DFT results

| formula | symmetry | system | functional | remark | result |
|---|---|---|---|---|---|
| gaseous trimethylindium (InMe3) | - | C atom (bonded to 3 H and In; one of 3 alike), free gas-phase molecule | r²SCAN ΔSCF on r²SCAN+rVV10 geometries | its lab check passed, but lacked some of these elements | C 1s core ionization energy (vacuum-level reference, calibrated using one measured peak) 289.35 eV; C 1s CLS relative to C coordinated to 4 H in an isolated CH₄ molecule -1.49 eV; initial-state term of ΔEB(C 1s) relative to C attached to 4 H in CH₄ gas -0.14 eV; core-hole screening part of the C 1s CLS relative to C coordinated to 4 H in an isolated CH₄ molecule -1.35 eV |
| GaAs | P63mc | slip by 1/3[2-1-10] on (0001), in the shuffle set | LDA on r²SCAN geometries | not checked against measurements | unstable stacking fault energy γ_usf with relaxation only normal to the slip plane 1230 mJ/m² |
| F-transfer step from adsorbed BF₂ to the Mo(110) surface, BF₂* → BF* + F* | - | - | r²SCAN+rVV10//rev-vdW-DF2 | not checked against measurements | surface reaction energy ΔE, each adsorbate in its own cell -0.61 eV |
| amorphous In-Ga-Zn oxide (In:Ga:Zn = 3:1:2) | - | O atom (bonded to 1 In, 1 Ga and 1 Zn; 2.77 Å from the defect) at an O vacancy holding one H (charge +1; as H on metal; the missing O was bonded to 4 In; nearest metals In at 2.1 Å, In at 2.3 Å, In at 2.3 Å, In at 2.5 Å and Ga at 3.5 Å) | r²SCAN | not checked against measurements; a learned potential made the glass; without the cell's charged background, about 0.2 eV higher per unit of positive charge; with the core hole its sign may differ | initial-state chemical shift of the O 1s binding energy from its mean in the defect-free film -0.14 eV; defect-induced initial-state shift in the O 1s binding energy of the same atom 0.15 eV |